formula & system & functional & remark & result \\
\hline
metal/barrier/metal stack of bcc W(110), 3 atomic planes of N-terminated NaCl-structure TiN(111), and bcc W(110) & from bottom to top, 10:9:10 cell coincidence, strain no more than 1.3%, close-packed rows aligned & r2SCAN meta-GGA & an idealized interface & bottom W net Bader charge per unit interface area 10.4 e/nm²; areal Bader charge density of the TiN -20.9 e/nm²; net sheet charge density of the upper W (Bader partitioning) 10.4 e/nm² \\
bcc-W(110)/W₂C/bcc-W(110) with a roughly 10 Å melt-quenched W₂C layer & min. energy over 3 small samples, stack read from bottom to top, orientation relationship: close-packed rows parallel & r2SCAN meta-GGA & a learned potential made the glass; the film has reacted with the leads & bottom W net Bader charge per unit interface area 2.8 e/nm²; areal Bader charge density of the W₂C -5.7 e/nm²; net sheet charge density of the upper W (Bader partitioning) 2.9 e/nm² \\
interphase boundary between the (110) faces of bcc tungsten and CsCl-structure NiAl & bottom-up sequence, lattice matching 6:4 (surface cells), largest strain 2.2%, in-plane rotation of close-packed rows 16° per successive crystal & r2SCAN meta-GGA & an idealized interface & bottom W net Bader charge per unit interface area -2.0 e/nm²; Bader net charge per unit area, upper NiAl 2.0 e/nm² \\
bcc W(110) / δ-Ni2Si(010) junction & bottom-up sequence, lattice matching 9:2 (surface cells), largest strain 2.1%, in-plane rotation of close-packed rows 6° per successive crystal & r2SCAN meta-GGA & an idealized interface & bottom W net Bader charge per unit interface area 2.6 e/nm²; Bader net charge per unit area, upper Ni₂Si -2.6 e/nm² \\
the bcc W(110) / 3 atomic planes of Ta-terminated rock-salt TaN(111) / fcc Cu(111) junction & listed from the bottom up, matched at 10:9:12 surface cells, strained by up to 4.1%, each crystal's close-packed rows turned from the last one's by 0° then 29° & r2SCAN meta-GGA & an idealized interface & bottom W net Bader charge per unit interface area -2.8 e/nm²; areal Bader charge density of the TaN 6.8 e/nm²; net sheet charge density of the upper Cu (Bader partitioning) -4.0 e/nm² \\
bcc W(110) / 4 atomic planes of Mo2N (fcc metal with ordered N in half of its octahedral holes)(001) / bcc W(110) junction & lowest layer named first, shared in-plane supercell holding 8:3:8 surface cells, peak strain 2.7%, angle between close-packed rows across the lower interface 8°, across the upper 8° & r2SCAN meta-GGA & an idealized interface; a layer is distorted or partly rebuilt & bottom W net Bader charge per unit interface area 1.4 e/nm²; areal Bader charge density of the Mo₂N -2.7 e/nm²; net sheet charge density of the upper W (Bader partitioning) 1.4 e/nm² \\
the bcc W(110) / 11 atomic planes of Ta-terminated rock-salt TaN(111) / bcc W(110) junction & listed from the bottom up, matched at 6:5:6 surface cells, strained by up to 1.3%, each crystal's close-packed rows turned from the last one's by 19° then 19° & r2SCAN meta-GGA & an idealized interface & bottom W net Bader charge per unit interface area -2.5 e/nm²; areal Bader charge density of the TaN 5.0 e/nm²; net sheet charge density of the upper W (Bader partitioning) -2.5 e/nm² \\
interphase boundary between the (110) faces of bcc tungsten and Os₂Al₃-structure Ru₂Al₃ & bottom-up sequence, lattice matching 13:3 (surface cells), largest strain 2%, in-plane rotation of close-packed rows 1° per successive crystal & r2SCAN meta-GGA & an idealized interface & bottom W net Bader charge per unit interface area -1.3 e/nm²; Bader net charge per unit area, upper Ru₂Al₃ 1.3 e/nm² \\
(110) bcc W/(001) B20 CoSi stack & bottom-up sequence, lattice matching 8:3 (surface cells), largest strain 1.9%, in-plane rotation of close-packed rows 10° per successive crystal & r2SCAN meta-GGA & an idealized interface & bottom W net Bader charge per unit interface area 2.3 e/nm²; Bader net charge per unit area, upper CoSi -2.3 e/nm² \\